First-principles data

Q: What does DFT (PBEsol) give for an atomically thin sheet of CoBiSbTe₄?
A: The net magnetization is 0.1 Bohr magnetons per atom.